{"compound": "Ca₃CdS₃Se₃Zn₂", "space_group": "Cm, monoclinic", "method": "DFT-HSE06", "mean distance from the Ca site to its 4 nearest neighbours [Å]": 2.782}